Computed values

α-cristobalite SiO2(101) with 4.9 single silanols per nm², etch step (*O)SiF(CH3)2 + H2O(g) → *OH + SiF(CH3)2(OH)(g) (H2O breaking the last Si-O back bond), 1.63 nm² cell | transition-state theory on r2SCAN+rVV10 (remark: this method missed its lab check on barriers) | decadic logarithm of the barrier-crossing frequency per vacant site in s⁻¹ from the gas at 1 Torr and 250 °C: -6.7 | decadic logarithm of the barrier-crossing frequency per vacant site in s⁻¹ from the gas at 1 Torr and 600 °C: -3.3 | log10 of the rate constant in s⁻¹ for reaction from the adsorbed state at 25 °C: -13.5 | log10 of the rate constant in s⁻¹ for reaction from the adsorbed state at 250 °C: -2.5 | log10 of the rate constant in s⁻¹ for reaction from the adsorbed state at 600 °C: 3.2